DFT results

Compound  Space group  Theory  Remark  Result
MgCdZn2S4  I-42m  LDA  -  ε∞ (isotropic average) 5.654; direction-averaged n(0) 2.378; birefringence (ne − no) -0.005
TiAgCuFr2Te4  C222  r²SCAN  -  ε∞ (isotropic average) 6.145; direction-averaged n(0) 2.479
AlInHgTe4  I-4  PBEsol  doubtful  ε∞ (isotropic average) 10.85; mean phonon thermal conductivity κph at a temperature of 300 K 1.576 W/(m K); phonon thermal conductivity κph in the plane normal to c at 300 K 1.525 W/(m K); c-axis phonon thermal conductivity κph at T = 300 K 1.678 W/(m K); mean phonon thermal conductivity κph at 300 K, excluding phonon-isotope scattering 1.587 W/(m K); direction-averaged n(0) 3.293
CdZnSi2Ge2O10  C2  r²SCAN  -  ε∞ (isotropic average) 3.494; direction-averaged n(0) 1.869